Simulation summary

SevenNet-0 (machine-learned potential) predicts that MnFePtPd₅ intermetallic (Pmmm) (remark: without LO-TO splitting) has a maximum zone-center phonon frequency (no LO-TO splitting) of 194 cm-1.

PBE+U predicts that K₂CoC₂O₆ (Fdd2) has a ΔE_f of -1.92 eV/atom.